## WMo₃SeTe₇ (Pm), +1% strain along the [100] axis, no transverse cell relaxation
PBE+D3(BJ) results
density of states within about 0.4 eV of the Fermi level: 0.356 states/eV per atom
energy relative to the unstrained cell: 1.050 meV/atom
uniaxial stress, positive in tension: 1.492 GPa

## HfZr2GeSe8 (R3m), at 4 GPa
DFT (PBEsol) results
density of states within about 0.4 eV of the Fermi level: 0.369 states/eV per atom

## Ta₂CN (Pmmm)
WC results
density of states within about 0.4 eV of the Fermi level: 0.365 states/eV per atom

## Ti₃Si (P4₂/n)
DFT (r2SCAN) results
density of states within about 0.4 eV of the Fermi level: 1.048 states/eV per atom

## HfReS2Te2 (Imm2), +1% biaxial strain in the (001) plane
DFT (PBE) results
density of states within about 0.4 eV of the Fermi level: 0.480 states/eV per atom
energy relative to the unstrained cell: 1.329 meV/atom
mean in-plane stress, positive in tension: 0.749 GPa

## WS3 (P6/mmm)
DFT (r2SCAN) results
density of states within about 0.4 eV of the Fermi level: 0.487 states/eV per atom

## WHfS2Se2 (Pm), on the lattice of WMoS2Se2
r²SCAN+D3(BJ) results
density of states within about 0.4 eV of the Fermi level: 0.451 states/eV per atom

## ordered CuS₀.₈₇₅Se₀.₁₂₅ (P3m1)
RPBE results
density of states within about 0.4 eV of the Fermi level: 0.726 states/eV per atom

## W₂NbCN₂ (Cm), ordered Cm structure with 67% unlike-atom pairs
rev-vdW-DF2 results
density of states within about 0.4 eV of the Fermi level: 0.380 states/eV per atom

## AgCu6In5 (P3m1), at 2 GPa
DFT (r2SCAN) results
density of states within about 0.4 eV of the Fermi level: 0.330 states/eV per atom

## Sc₂TaNbN₄ (P3m1), under an applied pressure of 2.5 GPa
DFT (PBE) results
density of states within about 0.4 eV of the Fermi level: 0.121 states/eV per atom

## Ru3Ni5Ge2Si2 (P3m1)
DFT (r2SCAN) results
density of states within about 0.4 eV of the Fermi level: 0.589 states/eV per atom

## Ru2PtAg (P3m1), -3% biaxial strain in the (0001) plane
DFT (PBE) results
density of states within about 0.4 eV of the Fermi level: 0.675 states/eV per atom

## MnNi (Amm2), uniaxially strained by +2% along [010]
optB88-vdW results
remark: doubtful: the average over energy may be far from the value at the Fermi level itself, and can even change the other way
density of states within about 0.4 eV of the Fermi level: 1.271 states/eV per atom

## Ca₂FeSbO₆ (P2₁/m), under an applied pressure of 4.5 GPa
DFT (PBEsol) results
remark: not the ground state
density of states within about 0.4 eV of the Fermi level: 0.187 states/eV per atom
spin polarisation near the Fermi level: -47.99 %
largest spin moment on one atom: 3.541 μB

## HfTi₃Nb₂N₆ (P4/mmm)
rev-vdW-DF2 results
density of states within about 0.4 eV of the Fermi level: 0.436 states/eV per atom

## ZrMoIr₂Si₂ (Pmc2₁), under an applied pressure of 4 GPa
DFT (PBEsol) results
density of states within about 0.4 eV of the Fermi level: 0.487 states/eV per atom

## In₄Ga₂N₃As₃ (Cm)
r²SCAN+D3(BJ) results
density of states within about 0.4 eV of the Fermi level: 0.134 states/eV per atom

## La₂Ru₆InSi₃ (Pmm2), uniaxially strained by -3% along [001]
DFT (PBE) results
density of states within about 0.4 eV of the Fermi level: 0.828 states/eV per atom

## ordered Si₁.₅Ge₀.₅C (Cm), under an applied pressure of 6 GPa
GFN1-xTB (tight binding) results
density of states within about 0.4 eV of the Fermi level: 0.195 states/eV per atom

## HfZr₂TiN₄ (Pmm2), ordered Pmm2 structure with 62% unlike-atom pairs
DFT (LDA) results
density of states within about 0.4 eV of the Fermi level: 0.306 states/eV per atom

## Nb₄V₂C₃N₃ (P3m1), (11-20)-plane biaxial strain: +2%
DFT (PBEsol) results
density of states within about 0.4 eV of the Fermi level: 0.526 states/eV per atom
energy relative to the unstrained cell: 13.26 meV/atom
mean in-plane stress, positive in tension: 9.932 GPa

## β-MnAu, (111)-plane biaxial strain: -1.5%
DFT (r2SCAN) results
density of states within about 0.4 eV of the Fermi level: 0.431 states/eV per atom
largest spin moment on one atom: 4.159 μB
experimental value: unstrained MnAu (distorted CsCl type, P4/mmm): ordered moment = 3.5 μB (for Mn)

## Ti3C2Ge (P63/mmc)
DFT (LDA) results
density of states within about 0.4 eV of the Fermi level: 0.299 states/eV per atom

## Nb₂CN (Fd-3m)
LAK results
density of states within about 0.4 eV of the Fermi level: 0.335 states/eV per atom

## WCoSi (Pnma), in the unit cell of WPdSi
DFT (PBE) results
density of states within about 0.4 eV of the Fermi level: 0.762 states/eV per atom

## Mg6AuAg (P4/mmm), P4/mmm order with 33% unlike pairs
r²SCAN+D4 results
density of states within about 0.4 eV of the Fermi level: 0.315 states/eV per atom

## HfTaNb₂N₄ (P3m1), ordered P3m1 structure with 10% unlike-atom pairs
DFT (PBEsol) results
remark: doubtful: the average over energy may be far from the value at the Fermi level itself, and can even change the other way
density of states within about 0.4 eV of the Fermi level: 0.262 states/eV per atom

## ordered Zr₀.₁₂₅Hf₀.₈₇₅Si (Cmmm)
DFT (PBEsol) results
density of states within about 0.4 eV of the Fermi level: 0.482 states/eV per atom

## Si₂CGe (Cm)
DFT (PBEsol) results
density of states within about 0.4 eV of the Fermi level: 0.180 states/eV per atom

## Ir4NiSi10 (I4/m)
DFT (PBE) results
density of states within about 0.4 eV of the Fermi level: 0.303 states/eV per atom

## ordered CuS₀.₅Se₀.₅ (P3m1)
DFT (PBEsol) results
density of states within about 0.4 eV of the Fermi level: 0.345 states/eV per atom